DFT results

| Crystal | Space group | System | Theory | Result |
|---|---|---|---|---|
| tetragonal Mg₄YPt₅ | P4/mmm | - | HSE06 hybrid DFT | density of states within about 0.2 eV of the Fermi level 0.192 states/eV per atom |
| monoclinic SrTcO₃ | C2/m | Tc-site In (InTc), sublattice concentration 1/6 | r2SCAN meta-GGA | theoretical widest gap near the Fermi level 0.345 eV; theoretical gap between filled and empty levels 0.345 eV |